First-principles data

Within HSE06, a carbon–carbon defect pair (C_N–C_N) in zinc-blende boron nitride (charge +1, spin 1/2, about C2v symmetry, nucleus: B with 4 N at 1.54 to 1.56 Å, 3.83 Å from the atom with the most spin, mean of 2 alike) is found to have a boron-11 quadrupole coupling constant (QCC) of 0.10 MHz, a spin density integrated over the atom's Voronoi cell of 0.012 electrons, a local s-channel spin population (PAW-sphere projection) of 0.001 electrons and a p-projected spin magnetization within the atom's PAW sphere of 0.010 electrons.